Q: What does r²SCAN give for a zirconium–oxygen defect pair (Zr_{Hf}–O_{i}) in m-HfO2 (charge +2, atom: Hf with 8 O at 2.04 to 2.27 Å, 2.3 Å from the defect)?
A: The Bader charge of Hf (ground state) is 2.62 e and the change in the Bader charge of Hf (from the perfect crystal) is -0.03 e.